Computed values

compound	space group	functional	bulk modulus B [GPa]
AuCo2Ti2	P4/mbm, No. 127	DFT-r2SCAN	163
C10H6CaN4O4	I41/amd, No. 141	r2SCAN+rVV10	31
C7H5N4Tl	C2/c, No. 15	r2SCAN+rVV10	17
Ga2CuTa	P4/mmm, No. 123	DFT-r2SCAN	160
Al2RhTa3C	Fd-3m, No. 227	DFT-r2SCAN	234
TlP5	Pmc21, No. 26	DFT-r2SCAN	24
GeSb4Se7	P-3m1	r2SCAN+rVV10	38
Bi2Ca2Sr2Se	I4/mmm, No. 139	r2SCAN+rVV10	36
BaAu2GeSe3S	P1	r2SCAN+rVV10	34
Pt5CoFe2	Pbam, No. 55	DFT-r2SCAN	236
SnMgBaAs2	Cmc21, No. 36	r2SCAN+rVV10	38
CuPtRhFe	F-43m, No. 216	DFT-r2SCAN	220
SnZnCu2Te3Se	Cm, No. 8	r2SCAN+rVV10	57
Mg2GeSe4	I-42m, No. 121	r2SCAN+rVV10	32
Ca2CuRuO6	P21/c	DFT-r2SCAN	164
Ti5Rh6In	P2/m	DFT-r2SCAN	197